Computed values

Rb2YSbSe2S2 (space group R-3m) by HSE06 → theoretical band gap 1.47 eV
LaAg3SnO5 (space group C2/m) by r2SCAN+rVV10 → theoretical band gap 1.35 eV
InHf3N5 (space group Cmcm) by r²SCAN → theoretical band gap 0.68 eV
ZnAu3GaSe4 (space group P2/m) by r2SCAN+rVV10 → theoretical band gap 0.00 eV
Mg3RuSn (space group R-3m) by r2SCAN+rVV10 → theoretical band gap 0.18 eV
NiIn2SnO6 (space group R3) by r2SCAN+U → theoretical band gap 1.91 eV
Ce2Fe6Be11 (space group R-3m) by HSE06 → theoretical band gap 0.00 eV
Ho2CrO5 (space group Pnma) by r2SCANh (remark: 4f levels left out) → theoretical band gap 2.25 eV